Simulation summary

Compound  Case  Method  Remark  E_max(proposed path) − E(gas-phase reactant) [eV]
MoO2Cl2* → MoO2Cl* + Cl* on Mo(110) precovered with 3.6 C2H5/nm²  simulation cell of 1.12 nm² in the surface plane  RPBE//rev-vdW-DF2  no saddle, and the path may rise further  -2.10
the reaction Al(CH3)2F* → Al(CH3)F* + CH3* on Ru(0001)  -  optB88-vdW//rev-vdW-DF2  the same calculation in rev-vdW-DF2 missed its lab check; no saddle, as the path falls straight to the products; a reactant or product has no intact minimum  -1.90